PBEsol gives KAgF2 in R-3m a volume of 21 Å³/atom.
HSE06+D3(BJ) gives ZrSn3S8 in R-3m a volume of 22 Å³/atom.